{"formula": "LiSbTeO6", "sg": "P312, No. 149", "case": "element: Li", "xc": "vdW-DF-cx", "binding energy Eb of the least strongly bound lithium atom [eV]": 6.05, "extraction voltage of the most weakly bound Li atom [V]": 6.05, "decrease in cell volume on removing the least strongly bound Li atom [Å^3]": -5.5, "change in total magnetization of the cell upon extraction of one lithium atom [μB]": 1}